Computed values

Crystal; Symmetry; Theory; Electronic density of states near the Fermi level (within about 0.4 eV) [states/eV per atom]
Ba2 Ga1 Ir1 N1; P4/mmm, #123; vdW-DF3-opt1; 0.602